{"formula": "HfZrS₂Se₂", "sg": "Cm, No. 8", "case": "2D form, 1 layer", "xc": "PBE+D3(BJ)", "electron affinity [eV]": 5.1}